Simulation summary

Compound; System; Method; GeH displacement along the outward normal at t = 113.13 fs [Å]; GeH displacement along the outward normal at t = 141.83 fs [Å]; GeH displacement along the outward normal at t = 176.63 fs [Å]
H:Si0.5Ge0.5(100)-2×1 with one terminal H on each of the two atoms of every dimer; recoil ejection of GeH from the surface, kick along the outward normal to the group GeH as a whole, which has 3 Ge-Si bonds to the surface and whose Ge lies 1.49 Å below the highest atom, 1.22 nm² cell at 0 K, one trajectory after a recoil of 9.832 eV; r2SCAN molecular dynamics; 3.51; 4.01; 4.51